With r2SCAN-D4//PBE0-D3(BJ), we obtain for the gas-phase reaction Ti(NMe2)3(OtBu) → Ti(NMe2)3 + OtBu (remark: not checked against measurements) a BDE_298 of 445.1 kJ/mol.
With HSE06 at r2SCAN's lattice, we obtain for Si on the Hf site (Si_Hf) in zircon-type hafnium silicate (charge 0, Cs symmetry, local vibrational mode: the highest of 4, mostly of atoms other than the defect's Si, in a phonon gap) (remark: its lab check passed, but had no case like this; the structure may be metastable in r2SCAN) a harmonic wavenumber of 852 cm^-1.
Calculations on H_i in amorphous InGaZnO4 with a low mass density of 5.53 g/cm³ (Zn–H–Zn bridge in charge state 0, bonds of 1.79 and 1.82 Å, min. H···O separation 2.31 Å) with DFT (r2SCAN) (remark: a learned potential made the glass) yield a Bader charge of the hydrogen atom of -0.21 e.
With HISS + transition-state theory with a kT/h prefactor, we obtain for a Ge dangling bond (backed by three Ge) near the interface of GeO2 on Ge(001) (1.5 Å into the Ge from interface 2, total charge 0, reaction: Ge-H → bare Ge + H in a nearby bond) (remark: one path at one site in one model; may include a change elsewhere in the stack; more than one step, with one saddle converged; not checked against measurements) a decadic logarithm of the forward rate constant in 1/s, corrected for zero-point energy, at 125 °C of -12.5 and a decadic logarithm of the forward rate constant in 1/s, corrected for zero-point energy, at 400 °C of -1.9.
With r2SCAN on r2SCAN+rVV10 geometries, we obtain for a surface Si atom (bonded to H and 3 O; 1.5 Å below the adsorbate-free surface's top heavy atom) beside reacted SiH4 (split into SiH3 (on O) and H (on Si)) on dried amorphous SiO2, with strained, exposed Si and 1.4 free OH per nm² (coverage 0.69 per nm²) (remark: one small patch, and a learned potential made the glass; the surface is metastable, as it has a lower form; other products may be lower) an initial-state Bader charge of Si (no core hole) of 3.10 e and a final-state Bader charge of Si, including the core-hole charge of 3.03 e.
Calculations on solid C4H9F3Si (SMILES C[Si](C)(C)C(F)(F)F) (molecular crystal, sp. gr. P21/m, Z(primitive) = 2) with rev-vdW-DF2 (remark: this method missed its lab check on differences between like compounds; probably too high, as the crystal has no thermal expansion or disorder) yield a molar entropy of sublimation at T = 298 K and p = 1 bar of 171 J/(mol K).
Calculations on an extra La atom in amorphous Si3N4 (charge +1, Fermi level at mid-gap, mean over cells' lowest sites) with DD-PBE0 on r2SCAN geometries (remark: not checked against measurements; a learned potential made the glass; the guest binds to a flaw of the glass in some cells) yield a solution energy with a gas-phase La atom as reference of -6.14 eV.
Calculations on interstitial Ga in CoSi2 [Fm-3m] with DFT (r2SCAN) yield a defect relaxation volume (192-site supercell) of 11.0 Å3, a distance from the point-defect atom to the closest silicon atom of 2.50 Å and a Bader charge of the Ga defect atom of 0.62 e.